Task: estimate the r2SCAN meta-GGA result for cubic Sc2O3 (space group Ia-3).
Answer: a-axis lattice thermal conductivity at 300 K (r2SCAN, phonon BTE) 14.21 W/m·K, κ$_{ph}$(300 K) parallel to b from the Peierls–Boltzmann equation at the r²SCAN level 14.21 W/m·K, lattice thermal conductivity along the c axis at 300 K (BTE, r2SCAN) 14.21 W/m·K, phonon mean free path at 50% cumulative lattice thermal conductivity at 300 K (BTE, r2SCAN) 76.9 nm, Tr(κ$_{L}$)/3 of the isotopically pure material at 300 K (BTE, r2SCAN functional) 14.24 W/m·K and four-phonon contribution to the total scattering rate of heat-carrying phonons at 300 K (BTE, r2SCAN) 2.2 %
In experiments on it, the thermal conductivity is 16.5 W/(m K) (single crystal) and the thermal conductivity is 16.5 W/(m K) (undoped).

Q: What does Boltzmann equation in the hybrid HSE06 give for SrGaH$_{5}$ (space group Pnma) (temperature: 300)?
A: The average κ$_{L}$ at 300 K (HSE06, BTE) is 1.46 W/m·K, the lattice thermal conductivity along the least conductive direction at 300 K (BTE, HSE06) is 1.11 W/m·K, the κ$_{ph}$ anisotropy ratio (max/min, 300 K, HSE06-BTE) is 1.84, the HSE06-BTE average phonon linewidth normalized by frequency at 300 K is 7.30 % and the relative coherence contribution to the lattice thermal conductivity at 300 K (BTE, HSE06) is 23.00 %.